Computed values

* HfZrO₄ (HZO) in Pc, complex of substitutional aluminum on the zirconium site and a missing oxygen atom, polar orthorhombic phase, Hf and Zr in alternate (001) planes, charge +2, spin 1/2, on the O site with 2 Hf and 2 Zr at a mean 2.19 Å, about C1 symmetry, nucleus: Zr with 7 O at 2.04 to 2.29 Å, 3.69 Å from the atom with the most spin: r2SCAN on HSE06 geometries (remark: the isotropic part lacks core polarization; in a test radical the isotropic part was over 25% off the all-electron value) b(⁹¹Zr) (axial hf coupling, A∥ = a + 2b) -0.28 MHz
* monoclinic zirconia, missing oxygen atom, charge +1, spin 1/2, on the O site with 3 Zr at a mean 2.09 Å, about C1 symmetry, nucleus: Zr with 6 O at 2.04 to 2.26 Å, with the most spin: DFT-HSE06 (remark: hardly checked against measurements for such a metal; the orbital term is left out, and may be large; the isotropic part lacks core polarization) b(⁹¹Zr) (axial hf coupling, A∥ = a + 2b) -13.3 MHz